DFT results

Compound & Symmetry & Functional & Result \\
\hline
Rb$_{2}$CaCd$_{2}$O$_{4}$ (rubidium calcium cadmium oxide) & C2/m, no. 12 & r2SCAN & D$_{calc}$ 4.902 g/cm3; average distance from each atom to its closest neighbor 2.289 Å; length of lattice vector a 13.09 Å; lattice constant b 3.682 Å; cell parameter along the c axis 9.130 Å; lattice angle β of the conventional cell 129.7 degrees \\
Ca$_{2}$NaKF$_{2}$Br$_{4}$ & Amm2, no. 38 & r2SCAN & D$_{calc}$ 3.034 g/cm3; average distance from each atom to its closest neighbor 2.561 Å; length of lattice vector a 8.547 Å; lattice constant b 4.240 Å; cell parameter along the c axis 15.10 Å; mean first-shell distance at the F site 2.413 Å \\
VNb5N6 & P-62m & r2SCAN & D$_{calc}$ 8.033 g/cm3; average distance from each atom to its closest neighbor 2.169 Å; length of lattice vector a 5.093 Å; cell parameter along the c axis 5.516 Å; average distance from the V site to its 6 nearest neighbors 2.154 Å \\
Pt$_{3}$S (platinum sulfide) & Cmcm, no. 63 & PBEsol & D$_{calc}$ 16.14 g/cm3; average distance from each atom to its closest neighbor 2.304 Å; length of lattice vector a 7.387 Å; lattice constant b 5.175 Å; cell parameter along the c axis 6.644 Å; average distance from the Pt site to its 2 nearest neighbors 2.341 Å \\
MnPbAl$_{2}$ intermetallic & I4/mmm, no. 139 & r2SCAN & D$_{calc}$ 6.920 g/cm3; average distance from each atom to its closest neighbor 2.886 Å; length of lattice vector a 4.081 Å; cell parameter along the c axis 9.108 Å; average distance from the Pb site to its 12 nearest neighbors 3.000 Å \\
Cd$_{2}$Hg$_{2}$S$_{3}$Te & R3m, no. 160 & r2SCAN & D$_{calc}$ 6.323 g/cm3; average distance from each atom to its closest neighbor 2.582 Å; length of lattice vector a 4.285 Å; cell parameter along the c axis 42.10 Å; average distance from the Hg site to its 4 nearest neighbors 2.688 Å \\
Ag$_{2}$In$_{3}$Al$_{3}$ intermetallic & R32, no. 155 & r2SCAN & D$_{calc}$ 6.595 g/cm3; average distance from each atom to its closest neighbor 2.758 Å; length of lattice vector a 7.715 Å; cell parameter along the c axis 9.395 Å; average distance from the In site to its 14 nearest neighbors 3.187 Å \\
SnPtO$_{4}$ (tin platinum oxide) & Fdd2, no. 43 & r2SCAN & D$_{calc}$ 9.054 g/cm3; average distance from each atom to its closest neighbor 2.015 Å; length of lattice vector a 9.254 Å; lattice constant b 9.342 Å; cell parameter along the c axis 6.412 Å; average nearest-neighbor distance around Pt (CN = 6) 2.023 Å \\